Compound	Symmetry	System	Theory	Work function [eV]
Ni4S	-	(001) film, about 10 Å thick, with Pd for the outermost Ni	r2SCAN	4.47
MgTiIrPt	I-4m2	(100) surface, 8.3 Å film	rMS-RPBEl	4.31
Ag2In3	C2/m, No. 12	(110) slab, 9.0 Å slab	r2SCAN	3.98
LaIrPdGa2	P4/nmm, No. 129	(100) slab, 6.4 Å slab	HSE06	3.82
Sc2BiSe	R3m	(11-20) surface, 3.9 Å film	r2SCAN	4.01
CaNiGe	P4/nmm, No. 129	(100) slab, 12.4 Å slab	PBEsol	3.35
TaMo5	P-3m1, No. 164	(11-20) slab, 8.9 Å slab	r2SCAN	4.61
MnAuAg	I4mm, No. 107	(110) slab, 9.4 Å slab	r²SCAN+rVV10	4.53
Hf2TaNi	P4/mmm	(110) surface, 11.0 Å film	LDA	3.71
Pd4As	P-421c, No. 114	(101) slab, 7.6 Å slab	HSE06	4.55
Sc2RuZn4	P4/nmm, No. 129	(100) slab, 13.4 Å slab	HISS	4.04
Fe2Ge	-	thin film exposing the (10-10) face, about 11 Å thick, with cobalt in place of the outermost iron	r2SCAN	4.68